Computed values

According to r2SCAN ΔSCF on r2SCAN+rVV10 geometries, a C atom (bonded to 2 H and 2 C, and to W of the surface) of intact adsorbed butanal on bare W(110) (coverage 0.88 per nm²) (remark: its lab check passed, but had no case like this) has a C 1s core-level binding energy relative to EF (calibrated against one experimental peak) of 285.14 eV.
According to r2SCAN with a full core hole, an O atom (neighbours Zn at 1.95 Å (which has 4 O), Ga at 2.15 Å (5 O), In at 2.18 Å (6 O), In at 2.24 Å (6 O); 3.5 Å from the defect) at an O vacancy (charge 0; the missing O was bonded to 2 Ga and 1 Zn; nearest metals Ga at 1.3 Å, Zn at 1.9 Å, Ga at 2.7 Å, Zn at 2.8 Å and In at 3.4 Å) in In-Ga-Zn oxide (amorphous, 2:1:2 metal atomic ratio) (remark: such values missed their lab check; a learned potential made the glass; includes a lasting rearrangement of the glass) has an O K-edge XAS onset shift vs. the same atom in the defect-free structure of 0.19 eV and a ΔE_centroid (O K-edge XAS, relative to the same atom without the defect) of -0.13 eV.
According to r2SCAN-D4//ωB97X-D3(BJ), the reactant complex of the gas-phase ligand exchange RuF5 + SiCl4 → RuClF4 + SiCl3F (quartet) (remark: not checked against measurements) has a ΔH(298 K) relative to separated reactants of -70.1 kJ mol⁻¹.
At the harmonic transition-state theory on rev-vdW-DF2 level, the reaction Ni(iPr-dad)2* → Ni(CH3CH(CH3)NCHCHNC(CH3)CH3)(iPr-dad)* + H* on Al-terminated Ni2Al3(10-11) (iPr-dad: 1,4-diisopropyl-1,4-diazabutadiene) (remark: this method missed its lab check on barriers; a reactant or product has no intact minimum) shows a log₁₀ of the forward rate constant kf (s⁻¹) at 200 °C of 2.0, a log₁₀ of the forward rate constant kf (s⁻¹) at 300 °C of 3.7, a log₁₀ of the forward rate constant kf (s⁻¹) at 400 °C of 4.9 and a log10 of the reaction probability per incident gas molecule at 300 °C of 0.0.